Computed values

Q: What does r²SCAN-D4/SMD//B3LYP-D4 give for aqueous HF cleavage of the Si-O bond of Si(CH3)2-O in the ring cluster Si(CH3)2O(SiH2O)3 (model of a low-k organosilicate dielectric) (3 additional explicit H₂O, etchant at 1 mol L⁻¹, associative reaction path) (remark: this method missed its lab check; the change with temperature is unreliable)?
A: The log10 of the pseudo-first-order Eyring rate constant per bond in s⁻¹ at 80 °C and 1 mol/L etchant is -2.4.